[PBE+D3] trigonal GaInBP3 [P3m1], (11-20) surface, d_slab = 5.6 Å (remark: doubtful: it includes the strain energy of another functional's geometry): E_surf = 0.61 J m-2
[DFT (PBE)] delafossite ScCuO2 [R-3m], (10-10) surface, d_slab = 3.7 Å: workfunction = 4.43 eV
[DFT (PBEsol)] rutile VO2 [P4_2/mnm], (001) surface, d_slab = 4.2 Å: net spin moment = 0.11 Bohr magnetons per atom
[r2SCAN meta-GGA] trigonal ordered Hf1.5Ti0.5AlC [P3m1], Nb_Ti center, on 1 of 4 sublattice sites: ΔE_sub = 0.12 eV
[MS2] wurtzite AlAs, H_i^0 center, 36-atom host supercell (remark: doubtful): net spin magnetisation per cell = 0.270 μ_B, max. atomic spin moment m_s = 0.023 μ_B
[DFT (PBE)] orthorhombic W3VSi8 [Immm], (010) surface, d_slab = 7.9 Å: mean nearest-neighbour distance = 2.533 Å, slab thickness between the outermost nuclei = 6.462 Å, minimum nearest-neighbour distance = 2.478 Å
[DFT-LDA] cubic Co [Fd-3m], (001) surface, d_slab = 7.6 Å: density of electronic states g(E) within roughly 0.2 eV on either side of the Fermi level = 1.378 states/eV per atom, spin polarization near E_F = -74.85 %, max. atomic spin moment m_s = 1.809 μ_B
[r2SCAN meta-GGA] InAs, V_In^0 center, 32-atom host supercell (remark: doubtful: the moment doesn't fit the electron count, so bands are partly filled on this k-mesh): net spin magnetisation per cell = 1.889 μ_B, max. atomic spin moment m_s = 0.163 μ_B
[WC] galena (PbS) [Fm-3m]: computed smallest valence-to-conduction band gap at the same k-point = 0.367 eV [measured: smallest direct gap 0.41 eV (rocksalt, 300 K)]
[DFT (PBEsol)] tetragonal Mn2BaSb2 [I4/mmm], Sr_Ba center, on 1 of 5 sublattice sites: max. atomic spin moment m_s = 3.519 μ_B
[LAK] rock-salt SrSe, (110) surface, d_slab = 8.8 Å: valence band maximum below the vacuum level = 4.45 eV
[r2SCAN meta-GGA] hexagonal MoTiSe4 [P-6m2], Nb_Ti center, dopant: Nb, 11.1%: density of electronic states g(E) within roughly 0.4 eV on either side of the Fermi level = 0.290 states/eV per atom